Computed values

ordered Ba₀.₅Sr₁.₅Ca₂Bi₂S in Amm2, orthorhombic was studied in HSE06, where its nearest-neighbor distance averaged over Ba atoms equals 3.177 Å.